First-principles data

tetragonal YLuV2O8 (space group I-4) by r²SCAN → static dielectric constant 15.8
cubic BeO2 (space group Pa-3), under biaxial strain of +2% in the (001) plane, other dimensions fixed by r²SCAN → static dielectric constant 20.8
orthorhombic Zr2TiPt3GeSi2 (space group Imm2), +1.5% shear, axes [010] and [001] by r²SCAN → static dielectric constant 20.2
YTlSSe (space group P-6m2), -2.4% uniaxial strain along [0001] by GGA-PBEsol → static dielectric constant 20.6
rhombohedral NaGaO2 (space group R-3m), under biaxial strain of +3% in the (0001) plane by r²SCAN → static dielectric constant 12.1
cubic AgAlC4N4 (space group P-43m) by GGA-PBEsol → static dielectric constant 3.1
CsKAuP (space group P21/m), at 4 GPa by GGA-PBEsol (remark: doubtful) → static dielectric constant 12.6
cubic Ca6ZrSe8 (space group Fm-3m), under biaxial strain of +2.4% in the (111) plane by r²SCAN → static dielectric constant 13.2
Ag2SnCdCl6 (space group R3) by GGA-PBEsol → static dielectric constant 15.5
Sr2SnSe3 (space group P-3m1) by GGA-PBEsol (remark: doubtful) → static dielectric constant 27.9
scheelite HfGeO4, under uniaxial strain of +1.2% in the [100] direction by GGA-PBEsol → static dielectric constant 18.0
tetragonal Ba2TlNbO6 (space group I4/m) by r²SCAN → static dielectric constant 38.6